We ran r²SCAN on BAl₆P₆Sb (R3m, #160) and found that its ΔE_f is -0.4 eV atom⁻¹.
When Ga₂AlP₃ (Cm, #8) (Cm chemical order, 39% hetero-pairs) is calculated with PBEsol+D3(BJ), the ΔE_f is -0.4 eV atom⁻¹.
We ran MACE-MPA-0 (machine-learned potential) on BeZnSi₂As₄ (I-42m, #121) and found that its ΔE_f is -0.2 eV atom⁻¹.
We ran HSE06+D3(BJ) on ordered Hf₀.₇₅Zr₀.₂₅Se₂ (R-3m, #166) (remark: doubtful: it includes the strain energy of another functional's geometry) and found that its ΔE_f is -1.5 eV atom⁻¹.
In the lab, SnTe (Fm-3m) shows a formation enthalpy of -61.9 kJ/mol (298.15 K). When cubic SnTe is calculated with PBEsol, the ΔE_f is -0.3 eV atom⁻¹.
We ran HSE06 on Cd2Si (Fm-3m) and found that its ΔE_f is 0.2 eV atom⁻¹.
We ran r²SCAN on Pb₂SnHf₃O₉ (Cmmm, #65) and found that its ΔE_f is -2.8 eV atom⁻¹.
We ran PBEsol on La₂TbAg (I4/mmm, #139) and found that its ΔE_f is -0.1 eV atom⁻¹.
We ran r²SCAN on TaNbNi (P4/nmm, #129) and found that its ΔE_f is -0.1 eV atom⁻¹.
We ran r²SCAN on Gd₃AsO₇ (C222₁, #20) (remark: doubtful: it includes the strain energy of another functional's geometry) and found that its ΔE_f is -3.1 eV atom⁻¹.
When YSc4AlN6 (P2/m) is calculated with PBEsol, the ΔE_f is -1.8 eV atom⁻¹.
We ran N12 on CoSnBr₆ (R-3, #148) and found that its ΔE_f is -0.4 eV atom⁻¹.
When ordered Sn₀.₂Ge₀.₈O (C2/m, #12) is calculated with SevenNet-l3i5 (machine-learned potential) (remark: doubtful: it relaxed to a cell whose proportions differ from the given one's by over 8%), the ΔE_f is -1.0 eV atom⁻¹.
When Mo₃Rh₂Cu₃ (R32, #155) is calculated with MACE-MPA-0 (machine-learned potential), the ΔE_f is 0.2 eV atom⁻¹.
When ordered Zr₀.₇₅Ti₀.₂₅S₂ (P-43m, #215) is calculated with PBEsol, the ΔE_f is -1.3 eV atom⁻¹.
We ran MS0 on Sn₄CdTe₅ (I4, #79) (remark: doubtful: it includes the strain energy of another functional's geometry) and found that its ΔE_f is -0.2 eV atom⁻¹.
When ScCuPb (P6₃mc, #186) is calculated with OFR2 (remark: doubtful: it includes the strain energy of another functional's geometry), the ΔE_f is -0.4 eV atom⁻¹.
We ran PET-OMat-S (machine-learned potential) on La₂PdPtGa₂N₂ (P2₁/m, #11) and found that its ΔE_f is -1.0 eV atom⁻¹.
We ran HSE06 on Mg₄RhAu (Cmmm, #65) (remark: doubtful: it includes the strain energy of another functional's geometry) and found that its ΔE_f is -0.5 eV atom⁻¹.
When Lu2HfN2S2 (I4/mmm) is calculated with rMS-RPBEl (remark: doubtful: it includes the strain energy of another functional's geometry), the ΔE_f is -1.5 eV atom⁻¹.
We ran optPBE-vdW on ZrNbSe₄ (P2/m, #10) (remark: doubtful: it includes the strain energy of another functional's geometry) and found that its ΔE_f is -1.1 eV atom⁻¹.
When TiRhCoIn (I-4m2) is calculated with PET-OMat-S (machine-learned potential), the ΔE_f is -0.4 eV atom⁻¹.
We ran PBEsol on Sc₄InSnC₂ (P-6m2, #187) and found that its ΔE_f is -0.7 eV atom⁻¹.
When IrP (Pnma, #62) is calculated with SevenNet-0 (machine-learned potential) (remark: doubtful: it relaxed to a cell whose proportions differ from the given one's by over 8%), the ΔE_f is -0.6 eV atom⁻¹.
When Hf₂Al (I4/mmm, #139) is calculated with rSCAN (remark: doubtful: it includes the strain energy of another functional's geometry), the ΔE_f is -0.3 eV atom⁻¹.
Experiment gives TiC (Fm-3m) a formation enthalpy of -185 kJ/mol (NaCl type, 298 K). When rock salt TiC is calculated with BLYP, the ΔE_f is -1.0 eV atom⁻¹.
When Hf₄C₂AsSe (P-6m2, #187) is calculated with vdW-DF3-opt1 (remark: doubtful: it includes the strain energy of another functional's geometry), the ΔE_f is -1.2 eV atom⁻¹.
When DyAgSe₂ (R-3m, #166) is calculated with PBEsol, the ΔE_f is -1.1 eV atom⁻¹.
We ran HSE06 on Au₂AlAsSe₄ (I-4, #82) and found that its ΔE_f is -0.2 eV atom⁻¹.
We ran WC on MnAu₂Ga (Pmmm, #47) (remark: doubtful: it includes the strain energy of another functional's geometry) and found that its ΔE_f is -0.1 eV atom⁻¹.
We ran SOGGA11 on CrVMoN₃ (P3m1, #156) (remark: doubtful) and found that its ΔE_f is -0.6 eV atom⁻¹.
When Mg₂CoCuN₂ (Pmmm, #47) is calculated with BLYP (remark: doubtful: it includes the strain energy of another functional's geometry), the ΔE_f is -0.4 eV atom⁻¹.